First-principles data

With PET-OMat-S (machine-learned potential), we obtain for a sheet of In2TeSe (+1% biaxial strain in its plane) an E_strained − E_unstrained of 1.406 meV per atom and a mean in-plane 2D stress (positive = tensile) of 0.559 N/m.

With LDA, we obtain for B2 IrAl (Pm-3m) (at p = 6 GPa) a density of states within about 0.2 eV of the Fermi energy of 0.262 states/eV per atom and an average electron speed at the Fermi level of 4.640 10⁵ m/s.

Calculations on In2TeS (Fmmm) with r²SCAN yield a lattice constant a of 6.983 Å, a unit cell dimension b of 11.75 Å, a c-axis lattice parameter of 11.77 Å, a crystal density of 5.356 g/cm3, an average nearest-neighbor distance of 2.829 Å and a d_min(S–first shell) of 2.505 Å.

Calculations on BaCaW2O8 (I-4) (at p = 5 GPa) with SCAN (remark: doubtful) yield a harmonic mean of the directional hole effective masses of 1.918 m_e.